Calculated properties

When AgCuSc2Se4 (I-42m) is calculated with GGA-PBEsol, the direction-averaged optical dielectric constant is 8.391 and the directionally averaged long-wavelength refractive index is 2.897.

When Sc2SnSiO7 (Cm) (on the lattice of Sc2SnGeO7) is calculated with HLE16, the direction-averaged optical dielectric constant is 3.418 and the directionally averaged long-wavelength refractive index is 1.849.

We ran GGA-PBEsol on Cs1 I1 O2 S1 (#8) and found that its direction-averaged optical dielectric constant is 3.857 and its directionally averaged long-wavelength refractive index is 1.964.

We ran SOGGA11 on Ag2 Cs3 K1 P2 (#6) (remark: doubtful) and found that its direction-averaged optical dielectric constant is 6.088 and its directionally averaged long-wavelength refractive index is 2.467.

We ran r²SCAN+D3(BJ) on Cd1 S1 Se1 Zn1 (#6) and found that its direction-averaged optical dielectric constant is 5.914 and its directionally averaged long-wavelength refractive index is 2.432.

We ran r²SCAN on Zn3SeS2 (Cc) and found that its direction-averaged optical dielectric constant is 5.753 and its directionally averaged long-wavelength refractive index is 2.399.

When M-LiTa3O8 is calculated with r²SCAN+D3(BJ), the direction-averaged optical dielectric constant is 4.736 and the directionally averaged long-wavelength refractive index is 2.176.

We ran GGA-PBEsol on B2 Ba2 Mg1 O6 (#166) and found that its direction-averaged optical dielectric constant is 3.556, its directionally averaged long-wavelength refractive index is 1.886 and its extraordinary minus ordinary refractive index is -0.129.

We ran DFT-LDA on As4 S8 Si1 (#216) and found that its direction-averaged optical dielectric constant is 11.15, its directionally averaged long-wavelength refractive index is 3.340 and its extraordinary minus ordinary refractive index is 0.000.

We ran EV93 on C4 Cd1 Hg1 N4 S2 Se2 (#5) and found that its direction-averaged optical dielectric constant is 3.429 and its directionally averaged long-wavelength refractive index is 1.852.

We ran AK13 on Al1 H1 Na1 P1 (#186) and found that its direction-averaged optical dielectric constant is 4.299, its directionally averaged long-wavelength refractive index is 2.073 and its extraordinary minus ordinary refractive index is -0.427.

We ran r²SCAN on lithium tetrafluoroaurate (#12) and found that its direction-averaged optical dielectric constant is 2.563 and its directionally averaged long-wavelength refractive index is 1.601.

When Br3 Ga1 Rb1 (#12) is calculated with GGA-PBEsol, the direction-averaged optical dielectric constant is 3.123 and the directionally averaged long-wavelength refractive index is 1.767.

When scandium trifluoride (#221) is calculated with r²SCAN, the direction-averaged optical dielectric constant is 2.122, the directionally averaged long-wavelength refractive index is 1.457 and the extraordinary minus ordinary refractive index is 0.000. Experimentally, it has a refractive index of 1.401 (at 589 nm).

We ran r²SCAN+D4 on As1 F5 K2 O1 (#107) and found that its direction-averaged optical dielectric constant is 2.059, its directionally averaged long-wavelength refractive index is 1.435 and its extraordinary minus ordinary refractive index is 0.018.

When Ge1 Li2 S1 Se3 Th1 (#6) is calculated with GGA-PBEsol, the direction-averaged optical dielectric constant is 9.130 and the directionally averaged long-wavelength refractive index is 3.022.